DFT results

| Crystal | Space group | Case | Functional | Remark | Result |
|---|---|---|---|---|---|
| La₂ScGa₂ | Immm | - | GGA-PBEsol | - | density of states within about 0.2 eV of the Fermi level 0.922 states/eV per atom; shear modulus (Hill average) 22.66 GPa; Young's modulus (Hill average) 59.74 GPa; Drude plasma energy (mean over directions) 3.225 eV; resistivity times mean free path, ρλ (mean over directions) 18.23 10⁻¹⁶ Ω m²; Poisson's ratio (Hill average) 0.318 |
| TaPd | P4/nmm | - | GGA-PBEsol | - | volume 16.1 Å³/atom |
| Li₂RaSiS₄ | I4̄2m | - | HISS | - | calculated smallest direct gap 4.240 eV |
| Hf₃VC₄ | Pm3̄m | - | DFT-LDA | - | transverse speed of sound in a polycrystal 4.069 km/s; elastic Debye temperature 598.8 K |
| MnGaGe | P4/nmm | - | HSE06 hybrid DFT | without LO-TO splitting | highest zone-center phonon 241 cm-1 |
| TaNb₂N₃ | R32 | - | DFT-LDA | - | volume 10.4 Å³/atom |
| TiAu2Ga | P63/mmc | - | r2SCAN+SOC | - | formation energy -0.33 eV/atom |
| Mg2AlIn3O8 | R-3m | on the lattice of Mg2AlGa3O8 | HISS | - | calculated smallest direct gap 5.891 eV |
| Ta2Nb2Pt | Cm | +2.4% uniaxial strain along [010] | r2SCAN meta-GGA | - | lowest optical phonon at the zone centre (negative if imaginary) 95.37 cm⁻¹ |
| ScIn₅N₆ | P4̄m2 | - | GGA-PBEsol | without LO-TO splitting | highest zone-center phonon 608 cm-1 |
| Sr₆STeSe₄ | C2/m | - | SOGGA11 | - | calculated smallest direct gap 2.664 eV |
| Cd2HgBeS4 | Pmm2 | - | r2SCAN+SOC | - | formation energy -0.73 eV/atom |
| CsNaLiTaS4 | I-4 | - | DFT-LDA | - | hole mass (harmonic mean over directions) 1.254 m_e; highest zone-centre vibration of the computed cell 441.1 cm⁻¹ |
| Ca2MnO3 | P-3m1 | - | TASK | - | largest spin moment on one atom 4.622 μB |
| Hf₆CuAg₅ | Cmm2 | - | optB88-vdW | doubtful: it includes the strain energy of another functional's geometry | formation energy -0.13 eV/atom |
| La₂NiCuGe₂ | P6̄m2 | - | r2SCAN meta-GGA | - | volume 21.7 Å³/atom |